Calculated properties

According to vdW-DF3-opt1, Sr2GeO4 in P21/m (2 GPa) has a volume of 14.9 Å³/atom.